First-principles data

Calculations on Ag₂GaY₃ (P4/mmm) with DFT-r2SCAN yield a volume of 23.5 Å³ per atom.
Calculations on ordered AgTe₁.₅S₀.₅ (Cc) with DFT-PBEsol yield a volume of 23.9 Å³ per atom.
Calculations on GeRhRuTa (I4̄m2) with PET-OMat-S (machine-learned potential) yield a volume of 15.0 Å³ per atom.
With DFT-r2SCAN, we obtain for AuTaW (P4/nmm) a volume of 16.9 Å³ per atom.
With MACE-MPA-0 (machine-learned potential), we obtain for AlCo₂Ir (P4/mmm) (remark: doubtful: it relaxed to a cell whose proportions differ from the given one's by over 8%) a volume of 12.3 Å³ per atom.
Calculations on NbS₄Ti (P2/m) with r2SCAN+D3(BJ) yield a volume of 19.1 Å³ per atom.
With PET-OMat-S (machine-learned potential), we obtain for AgCo₄Ru₃ (P1) a volume of 12.9 Å³ per atom.
Calculations on Au₅Ta (P6̄2m) with EAM (force field) yield a volume of 17.5 Å³ per atom.